Calculated properties

With DFT-r2SCAN, we obtain for tetragonal BaNiCuAs₂ (space group #119) a formation energy of -0.7 eV/atom.

Calculations on C12H20Si2 (space group C2221) with r2SCAN+rVV10 yield a formation energy of 0.0 eV/atom.

Calculations on BaPtAuBi2 (space group P21/m) with r2SCAN+rVV10 yield a formation energy of -0.7 eV/atom.

With r2SCAN+rVV10, we obtain for tetragonal RbSmS₄ (space group #125) a formation energy of -1.5 eV/atom.

Calculations on orthorhombic Fe₁₃Ge₃ (space group #38) with DFT-r2SCAN yield a formation energy of 0.0 eV/atom.

With DFT-r2SCAN, we obtain for tetragonal LaAu₄Zn₉ (space group #140) a formation energy of -0.4 eV/atom.

Calculations on MgCuZn (space group P-4m2) with DFT-r2SCAN yield a formation energy of -0.2 eV/atom.

With DFT-r2SCAN, we obtain for monoclinic ordered Zr₀.₇₅Ti₀.₂₅Si (space group #6) a formation energy of -0.9 eV/atom.

With DFT-r2SCAN, we obtain for tetragonal Zr₄CoGe (space group #124) a formation energy of -0.4 eV/atom.

Calculations on monoclinic Sr₂HfNbO₆ (space group #12) with DFT-r2SCAN yield a formation energy of -3.3 eV/atom.

With r2SCAN+U, we obtain for NaNpO2(AsO4) (space group P-1) a formation energy of -2.3 eV/atom.

With r2SCAN+rVV10, we obtain for FrCuCm2S4 (space group Cmcm) a formation energy of -1.8 eV/atom.

With DFT-r2SCAN, we obtain for RbMgScF6 (space group Imma) a formation energy of -3.9 eV/atom.

With r2SCAN+rVV10, we obtain for orthorhombic antimony selenide bromide (SbSeBr) (space group #62) a formation energy of -0.5 eV/atom.

With DFT-r2SCAN, we obtain for K3PdPu2O9 (space group P-3m1) a formation energy of -2.1 eV/atom.

Calculations on tetragonal CaMnFeGe₂ (space group #119) with DFT-r2SCAN yield a formation energy of -0.4 eV/atom.

Calculations on orthorhombic Sr₃Au₉Sn₂ (space group #71) with DFT-r2SCAN yield a formation energy of -0.6 eV/atom.

Calculations on monoclinic Tl₃Y₂NpS₆ (space group #12) with r2SCAN+rVV10 yield a formation energy of -1.7 eV/atom.

With DFT-r2SCAN, we obtain for Hf4In2CN (space group P-3m1) a formation energy of -1.0 eV/atom.

Calculations on orthorhombic CuP₄S₃Br (space group #64) with r2SCAN+rVV10 yield a formation energy of -0.3 eV/atom.

With DFT-r2SCAN, we obtain for orthorhombic Y₂RuGe (space group #38) a formation energy of -0.7 eV/atom.

Calculations on orthorhombic Y₂Ru₂Ir₃B₄ (space group #69) with DFT-r2SCAN yield a formation energy of -0.8 eV/atom.

With DFT-r2SCAN, we obtain for Ca8NiAu2 (space group C2/m) a formation energy of -0.3 eV/atom.

Calculations on monoclinic Nb₂NiS₅ (space group #12) with DFT-r2SCAN yield a formation energy of -1.0 eV/atom.

With DFT-r2SCAN, we obtain for cubic BaCu₃P₃ (space group #223) a formation energy of -0.5 eV/atom.

With DFT-r2SCAN, we obtain for cubic DyBe₁₃ (space group #226) a formation energy of -0.2 eV/atom.

Calculations on cubic Ni₈RhTe₈ (space group #225) with DFT-r2SCAN yield a formation energy of -0.2 eV/atom.

Calculations on orthorhombic CsIrPoO₆ (space group #74) with DFT-r2SCAN yield a formation energy of -1.0 eV/atom.

Calculations on orthorhombic La₃Fe₂Ge₇ (space group #65) with DFT-r2SCAN yield a formation energy of -0.5 eV/atom.

With DFT-r2SCAN, we obtain for orthorhombic SrCaSnN (space group #63) a formation energy of -0.8 eV/atom.

Calculations on tetragonal Sc₅AuIn₄ (space group #123) with DFT-r2SCAN yield a formation energy of -0.6 eV/atom.

With DFT-r2SCAN, we obtain for orthorhombic NbRuPdPt (space group #47) a formation energy of -0.4 eV/atom.